Simulation summary

At the DFT-PBE level, Li$_{2}$NbBiO$_{6}$ (space group R3, no. 146) (-2% (0001) biaxial strain) shows a theoretical lowest direct band-gap energy E$_{dir}$ of 1.858 eV.

According to HSE06@PBE, InGa$_{2}$P$_{3}$ (space group Imm2, no. 44) (external pressure of 1 GPa) has a theoretical lowest direct band-gap energy E$_{dir}$ of 2.196 eV.